{"compound": "ZnMgSSe", "space_group": "Pm", "system": "2/2 superlattice", "method": "PET-MAD-S 1.6 (machine-learned potential)", "average volume per atom [Å³/atom]": 22.8}
{"compound": "WSiC2", "space_group": "P63mc", "method": "PW91", "average volume per atom [Å³/atom]": 11.8}